Task: estimate the vdW-DF3-opt2 result for monoclinic barium strontium magnesium phosphide BaSrMgP2 (space group No. 8).
Answer: Ba2MgP2–Sr2MgP2 mixing energy (Cmc21 endmembers as reference) 9.779 meV per atom